{"formula": "AlSb (F-43m) with C on 3.12% of the Al sites (5.4×10²⁰ cm⁻³)", "case": "periodic array of neutral dopants, at the undoped r2SCAN+rVV10 lattice, no spin-orbit coupling", "xc": "HSE06 on r2SCAN geometries", "remark": "not checked against measurements", "theoretical band gap of the pristine host [eV]": 1.739, "theoretical bandgap shift upon doping, measured between the host-like band edges [eV]": -0.016}
{"formula": "manganese-doped Si3Ge (P-4m2) containing 7.5×10²⁰ cm⁻³ of substitutional Mn_Ge (6.25% of that sublattice)", "case": "ordered alloy, periodically repeated neutral dopants, lattice constants fixed at the undoped r2SCAN values, no SOC", "xc": "HSE06 on r2SCAN geometries", "remark": "not checked against measurements", "theoretical band gap of the pristine host [eV]": 0.907}